Computed values

Task: estimate the PBEsol result for Nb3V3Ga2 (space group #155) (remark: doubtful: it includes the strain energy of another functional's geometry).
Answer: ΔH_mix relative to V3Ga (Pm-3n) and Nb3Ga (Pm-3n) 34.48 meV atom⁻¹